Relaxed structures from a DFT study of a Si dangling bond (backed by three N) near the interface of Si3N4 on GaN(1-100)

They can include metastable forms and reference structures, such as a clean host or a free molecule. Learned potentials proposed many of the starting structures, and made any amorphous part.

A periodic cell (Ga160H35N300Si100, net moment 1 μB), relaxed in HSE06:
595
Lattice="12.7344 10.3688 0 -12.7344 10.3688 0 -0.7444 -0.0573 24.4299" pbc="T T T"
Ga -1.794 2.44 0.526
N 4.561 4.471 0.528
Ga -8.048 12.791 0.452
Ga -1.794 12.809 0.528
Ga 4.685 12.791 0.454
Ga -4.948 12.962 0.453
Ga 7.786 12.963 0.452
N 4.56 14.839 0.528
N -11.306 9.614 0.614
N 1.428 9.61 0.619
Ga 1.468 2.53 0.657
N -1.905 4.458 0.748
N -5.042 4.609 0.699
N 1.298 4.578 0.689
N -1.89 9.692 0.692
N 10.846 9.692 0.691
Ga 1.467 12.899 0.661
N 1.295 14.947 0.698
N -5.04 14.977 0.702
N -1.904 14.828 0.752
Ga -1.898 7.727 0.929
Ga 1.28 7.688 0.91
Ga -8.18 7.751 0.93
Ga 4.555 7.751 0.934
N -8 9.691 0.854
N 4.736 9.691 0.858
Ga -1.897 18.096 0.929
Ga 1.28 18.059 0.909
Ga -5.02 7.712 0.963
Ga 7.715 7.712 0.964
N -4.965 9.651 0.98
N 7.77 9.651 0.981
Ga -0.193 10.336 1.52
Ga 12.542 10.337 1.518
N -3.395 12.319 1.543
N 9.339 12.319 1.542
N -0.19 1.922 1.553
Ga 2.955 5.136 1.575
Ga -9.703 10.341 1.636
Ga 3.032 10.341 1.639
N -9.639 12.301 1.598
N -0.191 12.29 1.556
N 3.095 12.301 1.6
N -6.48 12.359 1.579
N 6.255 12.36 1.58
Ga 2.954 15.506 1.577
Ga -3.454 5.138 1.738
Ga -0.288 5.144 1.688
Ga 6.105 5.128 1.686
Ga -3.379 10.38 1.735
Ga 9.356 10.38 1.735
Ga -3.453 15.507 1.741
Ga -0.29 15.515 1.693
Ga 6.105 15.497 1.685
N -6.631 7.064 1.838
N -0.318 7.103 1.846
N 2.915 7.087 1.754
N 6.105 7.064 1.84
Ga -6.513 10.423 1.793
Ga 6.222 10.423 1.795
N -0.317 17.474 1.847
N 2.914 17.457 1.753
N -3.45 7.077 1.878
N -3.449 17.446 1.878
Ga -0.212 2.542 3.433
Ga 3.023 2.561 3.445
N 2.971 4.515 3.44
N -0.207 9.72 3.422
Ga -3.395 12.925 3.444
Ga -0.212 12.911 3.435
Ga 3.023 12.93 3.446
Ga 9.34 12.926 3.443
N 2.971 14.884 3.441
N -0.207 20.09 3.421
N -3.428 4.497 3.546
N -0.241 4.494 3.509
N -9.757 9.701 3.472
N 2.978 9.701 3.474
Ga -6.553 12.94 3.455
Ga 6.182 12.941 3.456
N -6.606 14.88 3.51
N -3.428 14.866 3.549
N -0.242 14.863 3.513
N 6.129 14.88 3.51
Ga 2.938 7.736 3.57
Ga -6.605 7.751 3.62
Ga -3.422 7.752 3.647
Ga -0.255 7.76 3.618
Ga 6.13 7.751 3.622
Ga 9.313 7.752 3.648
N -6.567 9.715 3.586
N -3.378 9.716 3.553
N 6.168 9.715 3.588
N 9.357 9.716 3.553
Ga -0.255 18.13 3.619
Ga 2.939 18.105 3.569
N -1.797 1.928 4.391
N 1.4 1.934 4.368
Ga 1.372 5.14 4.403
Ga 4.536 5.155 4.43
Ga -11.357 10.349 4.38
Ga -8.182 10.35 4.441
Ga -1.771 10.347 4.423
Ga 1.377 10.348 4.381
Ga 4.553 10.35 4.442
Ga 10.964 10.348 4.423
N -8.143 12.301 4.41
N -4.973 12.303 4.411
N -1.797 12.296 4.392
N 1.4 12.302 4.369
N 4.592 12.301 4.41
N 7.762 12.303 4.411
Ga 1.372 15.51 4.404
Ga 4.536 15.524 4.431
Ga -1.823 5.142 4.459
Ga -5.017 5.154 4.462
N -8.21 7.109 4.494
N -5.021 7.105 4.528
N -1.831 7.098 4.532
N 1.353 7.099 4.481
N 4.524 7.109 4.495
N 7.714 7.105 4.529
Ga -4.971 10.354 4.471
Ga 7.764 10.354 4.472
Ga -5.017 15.523 4.463
Ga -1.823 15.511 4.462
N -1.831 17.468 4.533
N 1.354 17.469 4.481
Ga 1.387 2.559 6.234
N -11.359 9.702 6.227
N 1.376 9.702 6.228
Ga 1.387 12.928 6.235
Ga -1.799 2.553 6.257
N -5.011 4.514 6.292
N -1.821 4.504 6.294
N 1.381 4.512 6.253
N 4.552 4.522 6.271
Ga -5.013 7.748 6.343
Ga -1.827 7.738 6.344
Ga 1.364 7.741 6.303
Ga 7.722 7.749 6.344
Ga -8.194 7.752 6.319
Ga 4.541 7.752 6.32
N -8.19 9.709 6.269
N -4.982 9.704 6.285
N -1.782 9.698 6.263
N 4.545 9.709 6.27
N 7.753 9.704 6.286
N 10.953 9.699 6.263
Ga -8.161 12.939 6.261
Ga -4.984 12.935 6.269
Ga -1.799 12.922 6.258
Ga 4.573 12.939 6.262
Ga 7.751 12.935 6.269
N -5.011 14.883 6.293
N -1.822 14.873 6.296
N 1.381 14.881 6.254
N 4.552 14.891 6.272
Ga -1.827 18.108 6.344
Ga 1.364 18.11 6.303
N -0.197 1.918 7.186
Ga -3.421 5.14 7.225
Ga -0.214 5.134 7.195
Ga 2.965 5.154 7.204
Ga 6.138 5.159 7.223
N -6.608 7.114 7.245
N -3.426 7.094 7.246
N -0.224 7.091 7.22
N 2.95 7.108 7.223
N 6.127 7.114 7.245
Ga -12.928 10.332 7.188
Ga -9.784 10.347 7.176
Ga -3.38 10.337 7.173
Ga -0.193 10.332 7.188
Ga 2.951 10.347 7.177
Ga 9.355 10.337 7.174
Ga -6.586 10.354 7.165
Ga 6.149 10.354 7.166
N -9.761 12.303 7.184
N -6.577 12.31 7.208
N -3.388 12.292 7.194
N -0.197 12.287 7.187
N 2.974 12.303 7.185
N 6.157 12.31 7.209
N 9.347 12.292 7.194
Ga -3.421 15.509 7.226
Ga -0.214 15.503 7.196
Ga 2.965 15.523 7.205
Ga 6.138 15.528 7.223
N -3.426 17.463 7.247
N -0.223 17.46 7.22
N 2.95 17.477 7.222
Ga -0.191 2.533 9.049
Ga -3.388 2.551 9.05
N -0.21 4.485 9.032
Ga -0.242 7.723 9.044
Ga -9.782 7.754 9.046
Ga 2.952 7.754 9.047
N -9.775 9.711 9.009
N -6.583 9.724 8.975
N -3.389 9.679 8.983
N -0.182 9.68 9.024
N 2.96 9.711 9.01
N 6.151 9.724 8.977
N 9.345 9.679 8.984
Ga -3.388 12.919 9.05
Ga -0.191 12.902 9.049
Ga -9.753 12.951 9.033
Ga 2.982 12.95 9.034
N -0.209 14.854 9.033
Ga -0.242 18.092 9.044
N -0.182 20.049 9.024
N -3.44 4.499 9.064
N 2.983 4.531 9.051
Ga -3.448 7.724 9.078
Ga -6.603 7.767 9.076
Ga 6.132 7.767 9.077
Ga -6.572 12.96 9.065
Ga 6.163 12.959 9.066
N -6.59 14.903 9.061
N -3.44 14.868 9.065
N 2.983 14.9 9.051
N 6.145 14.903 9.061
Ga -3.448 18.093 9.079
Ga -1.823 5.092 9.949
N -1.843 7.047 9.94
N 1.351 7.092 9.948
Ga -4.978 10.349 9.871
Ga -1.799 10.287 9.909
Ga 7.756 10.349 9.873
Ga 10.936 10.287 9.91
Ga -8.168 10.399 9.87
Ga 4.566 10.399 9.872
N -1.842 17.415 9.941
N 1.352 17.46 9.948
N -1.786 1.875 9.969
N 1.418 1.907 9.992
Ga 1.378 5.131 9.962
Ga -5.025 5.153 10.043
Ga 4.575 5.174 10.015
N -8.201 7.126 9.983
N -5.04 7.105 10.038
N 4.533 7.127 9.985
N 7.694 7.105 10.039
Ga -11.337 10.32 9.992
Ga 1.397 10.32 9.992
N -1.786 12.243 9.969
N -4.973 12.313 9.995
N 1.418 12.276 9.992
N 7.762 12.313 9.996
N -8.181 12.359 10.007
N 4.554 12.359 10.008
Ga -5.025 15.522 10.044
Ga -1.823 15.461 9.95
Ga 1.378 15.499 9.963
Ga 4.576 15.542 10.015
N -4.976 9.683 11.637
N 7.758 9.682 11.639
N -8.12 9.777 11.641
N 4.614 9.777 11.644
N -1.788 9.585 11.689
N 10.947 9.584 11.69
Ga -1.76 2.457 11.828
Ga 1.459 2.522 11.837
N -1.833 4.399 11.754
N 1.405 4.467 11.785
Ga -1.901 7.642 11.764
Ga 1.296 7.733 11.754
Ga -8.249 7.821 11.785
Ga 4.485 7.821 11.787
Ga -1.76 12.825 11.828
Ga 1.459 12.89 11.838
N -1.833 14.767 11.754
N 1.405 14.835 11.786
Ga -1.901 18.01 11.764
Ga 1.296 18.101 11.754
N -5.076 4.545 11.906
N 4.609 4.616 11.882
Ga -5.082 7.76 11.896
Ga 7.652 7.76 11.898
N -11.301 9.69 11.854
N 1.433 9.69 11.855
Ga -8.169 13.037 11.872
Ga -4.937 12.962 11.859
Ga 4.566 13.037 11.874
Ga 7.798 12.961 11.859
N -5.077 14.915 11.907
N 4.609 14.984 11.882
Ga -6.509 10.412 12.543
Ga 6.225 10.411 12.546
N -0.301 6.962 12.636
Ga -3.376 10.144 12.619
Ga 9.359 10.144 12.621
N -6.561 12.333 12.646
N 6.173 12.332 12.647
N -0.301 17.328 12.635
Ga -0.236 4.962 12.709
N 2.853 7.098 12.706
Ga -12.963 10.245 12.748
Ga -0.229 10.245 12.747
Ga -0.236 15.328 12.71
N 2.855 17.466 12.704
N -0.096 1.851 12.752
Ga -3.403 4.957 12.789
Ga 2.943 5.164 12.764
N -3.465 6.94 12.766
Ga -9.597 10.331 12.765
Ga 3.137 10.331 12.768
N -3.353 12.104 12.788
N 9.382 12.104 12.789
N -0.096 12.219 12.753
Ga -3.403 15.325 12.789
Ga 2.944 15.532 12.763
N -3.465 17.308 12.766
N -6.733 7.369 12.934
N 6.001 7.368 12.937
Ga -6.615 5.298 13.042
Ga 6.119 5.299 13.043
N -9.701 12.295 12.979
N 3.033 12.295 12.982
H -6.57 12.509 13.65
H 6.166 12.51 13.651
N -8.89 9.161 14.135
N 3.843 9.161 14.139
H -0.766 9.87 14.138
H -0.765 20.243 14.14
Si -10.062 7.977 14.228
Si 2.672 7.977 14.232
N -3.772 9.195 14.202
N 8.963 9.195 14.204
Si -0.298 7.423 14.303
Si -0.297 17.787 14.301
N -3.435 3.88 14.371
N -0.311 4.045 14.351
N 3.172 4.345 14.414
Si -3.458 7.54 14.443
Si 5.454 8.55 14.358
Si -7.278 8.55 14.352
N -6.362 9.966 14.369
N 6.372 9.964 14.372
N -3.433 14.249 14.371
N -0.31 14.413 14.353
N 3.171 14.714 14.415
Si -3.458 17.908 14.443
Si -3.152 2.191 14.509
Si -0.105 2.385 14.458
Si -3.152 12.56 14.508
Si -0.105 12.753 14.46
N 1.06 8.448 14.619
Si -9.824 13.032 14.649
N 1.06 18.815 14.614
Si 2.909 13.032 14.652
N -1.855 7.509 14.963
N -6.719 15.368 14.993
N 6.016 15.366 14.991
N -1.854 17.875 14.961
N -1.566 1.776 15.12
N -1.567 12.144 15.119
Si -4.856 10.039 15.183
Si 7.879 10.037 15.185
N 1.4 2.148 15.395
N 0.283 6.291 15.427
N 1.399 12.515 15.398
N 0.286 16.658 15.429
H -1.56 0.858 15.543
Si 4.474 4.421 15.527
N -4.315 6.318 15.488
H -1.562 11.224 15.541
Si 4.474 14.792 15.528
N -4.315 16.687 15.488
N -4.149 11.595 15.625
N 8.586 11.594 15.626
N 2.875 7.144 15.693
N 2.877 17.519 15.693
Si -0.367 4.827 15.85
N -7.16 7.576 15.753
N 5.569 7.575 15.759
N -8.466 13.022 15.807
N 4.265 13.025 15.812
Si -3.558 4.68 15.855
H -1.798 7.273 15.946
Si -3.557 15.05 15.855
Si -0.365 15.194 15.853
H -1.797 17.641 15.945
Si -5.978 6.305 16.032
Si 6.756 6.307 16.033
Si 1.274 7.446 16.099
Si 1.275 17.819 16.097
N -1.963 4.854 16.515
N -5.039 9.041 16.542
N 7.695 9.04 16.543
H -5.41 13.889 16.467
H 7.323 13.887 16.465
N -1.962 15.225 16.515
Si -8.538 7.118 16.694
Si 4.19 7.107 16.7
H -6.012 8.786 16.674
H 6.721 8.787 16.676
N -4.482 3.555 16.881
N -10.514 10.483 16.906
N 2.218 10.477 16.907
N -4.48 13.924 16.881
N 4.26 5.367 16.992
N 4.264 15.744 16.987
Si 1.614 1.762 17.14
H 1.566 4.892 17.131
Si 1.611 12.124 17.142
H 1.572 15.236 17.123
N 0.634 4.507 17.233
N 0.634 14.868 17.237
Si -4.084 12.247 17.292
Si 8.649 12.247 17.294
Si -8.318 12.611 17.472
Si 4.412 12.613 17.476
N 0.796 8.015 17.581
H -2.831 9.777 17.595
H 9.902 9.775 17.599
N 0.789 18.397 17.571
N -6.128 6.259 17.892
N 6.608 6.256 17.89
Si -4.21 9.466 17.949
Si -11.702 9.726 17.864
Si 1.032 9.719 17.866
N -0.695 9.942 17.949
N -0.695 20.321 17.948
Si 8.523 9.465 17.951
N -7.96 10.974 18.033
N 4.771 10.973 18.035
Si -1.873 5.339 18.125
N -8.894 8.102 18.079
N 3.824 8.087 18.087
Si -9.31 9.847 18.104
Si 3.42 9.843 18.107
N -9.892 12.897 18.137
N 2.837 12.892 18.143
Si -1.874 15.709 18.127
Si 5.375 5.087 18.25
N -7.114 13.656 18.236
N 5.615 13.66 18.237
N 0.235 2.005 18.272
N -2.64 2.113 18.28
N -1.83 7.032 18.313
N -5.003 11.035 18.297
N 7.729 11.034 18.299
N 0.231 12.364 18.273
N -2.639 12.478 18.28
Si 5.37 15.461 18.25
N -1.832 17.404 18.313
Si -0.655 8.209 18.477
Si -0.658 18.585 18.472
Si -1.236 1.053 18.711
Si 0.368 3.708 18.722
Si -1.239 11.413 18.711
Si 0.364 14.065 18.726
H 2.338 16.558 18.859
N -3.402 5.13 18.975
N -4.28 8.073 18.96
N 8.45 8.073 18.963
Si -6.53 10.647 19.024
Si 6.201 10.645 19.024
N -3.403 15.5 18.976
N -1.163 4.217 19.242
N -10.647 9.849 19.243
N 2.084 9.848 19.245
N -1.165 14.584 19.24
Si -5.883 7.509 19.272
Si 6.846 7.506 19.272
Si -2.777 3.517 19.41
Si -3.203 6.838 19.391
Si 3.397 6.97 19.421
N -6.698 9.007 19.399
N 6.027 9.003 19.39
Si -2.778 13.884 19.409
Si -3.204 17.208 19.391
Si 3.42 17.37 19.41
N 4.785 5.852 19.712
N 4.769 16.227 19.708
Si 2.756 2.907 19.852
N 1.583 4.21 19.892
H -5.233 4.352 19.894
Si -6.942 13.139 19.904
Si 5.79 13.14 19.905
Si 2.751 13.259 19.863
N 1.562 14.542 19.918
H -5.232 14.724 19.9
N -0.149 8.369 20.085
H -7.391 8.935 20.138
H 5.324 8.927 20.119
N -0.15 18.741 20.08
N -1.688 10.829 20.365
N 11.048 10.833 20.364
Si -11.255 8.926 20.52
Si 1.479 8.928 20.524
N -6.718 11.545 20.508
N 6.014 11.545 20.508
N -8.423 13.64 20.499
N 4.308 13.641 20.499
N -5.783 14.21 20.59
N 6.949 14.213 20.587
N -9.919 7.829 20.811
N 2.823 7.842 20.82
N -3.293 2.829 20.93
N -3.29 13.197 20.931
H -0.678 3.358 20.955
N -2.767 6.888 21.011
N -5.856 7.232 21.002
N 6.876 7.233 21.003
N -10.641 12.203 20.984
N 2.108 12.187 21.006
H -0.671 13.722 20.954
N -2.767 17.256 21.011
Si 4.788 4.796 21.116
Si 4.779 15.17 21.111
H -2.059 6.182 21.222
Si -0.865 9.508 21.171
H -2.059 16.549 21.221
Si -0.864 19.88 21.168
H -5.762 6.272 21.293
H 6.968 6.274 21.295
H -9.999 11.509 21.337
H 2.766 11.521 21.384
Si 1.756 5.003 21.45
Si 1.747 15.349 21.467
Si -2.122 1.711 21.557
N -0.65 2.545 21.559
Si -2.12 12.078 21.557
N -0.644 12.907 21.556
N -12.042 9.781 21.809
N 0.69 9.779 21.814
N 3.357 5.223 21.876
Si -4.715 13.602 21.88
Si 8.017 13.604 21.877
N 3.349 15.588 21.876
Si 0.948 2.332 22.145
Si 0.948 12.691 22.152
Si -6.849 11.381 22.299
Si 5.885 11.381 22.299
N 1.166 6.398 22.362
Si -2.962 7.828 22.388
Si -5.801 8.269 22.442
Si 6.934 8.269 22.444
N 1.16 16.756 22.363
Si -2.96 18.196 22.387
H -1.17 3.918 22.469
Si 2.621 7.452 22.51
N -1.765 9.058 22.53
H -1.17 14.279 22.472
Si 2.619 17.815 22.5
N -1.764 19.429 22.527
N 1.209 3.933 22.639
N -4.226 9.034 22.648
N 8.51 9.033 22.649
N -6.994 9.591 22.671
N 5.741 9.592 22.675
N 1.21 14.287 22.663
N -7.154 15.217 22.69
N 5.577 15.221 22.684
N -4.29 4.603 22.857
N -1.284 4.859 22.862
N -5.62 12.474 22.909
N 7.113 12.476 22.907
N -4.288 14.97 22.86
N -1.283 15.22 22.866
N -10.048 9.182 23.104
N 2.687 9.184 23.109
N -2.602 11.689 23.196
N 10.131 11.689 23.195
N -8.305 11.624 23.305
N 4.429 11.625 23.305
Si 0.332 5.201 23.421
Si 4.074 5.296 23.432
Si -2.906 10.02 23.386
Si 9.829 10.02 23.385
Si -11.517 10.085 23.381
Si 1.214 10.081 23.387
Si 0.329 15.565 23.43
Si 4.072 15.663 23.431
Si -5.743 5.334 23.523
Si -8.551 9.923 23.531
Si 4.184 9.924 23.535
Si -5.74 15.702 23.526
N 1.024 1.396 23.555
Si -2.785 5.16 23.579
N -5.845 7.031 23.646
N 6.892 7.03 23.647
N 1.017 11.758 23.564
Si -2.784 15.527 23.581
N -2.854 6.822 23.734
N -8.993 6.925 23.68
N 3.745 6.928 23.684
N -2.849 17.19 23.733
H 0.006 6.818 24.083
H 0.007 17.185 24.084
H -5.768 9.849 24.425
H 6.965 9.849 24.427
